Simulation summary

1. amorphous 4:2:3 indium-gallium-zinc oxide, O atom (bonded to 4 In at 2.09 to 2.39 Å), quenched sample no. 3, free of defects: LAK on r2SCAN geometries (remark: such values missed their lab check; a learned potential made the glass) C_Q(¹⁷O) 1.84 MHz
2. thermal ALD of Ru on Ru(10-15) from Ru(tmm)(CO)3, then O3, then H2, doses: 10 Pa for 2 s then 100 Pa for 10 s then 100 Pa for 10 s, with 5 s purges, tmm: trimethylenemethane: a mean-field microkinetic model on RPBE//rev-vdW-DF2 (worse than guessing on published processes) (remark: this model missed its lab check; every site acts as a step edge in the model; the precursor already loosens a ligand as it lands; the model has no sink for the precursor's carbon, so any that stays limits growth) ALD window lower temperature limit, 50–400 °C scan 125 °C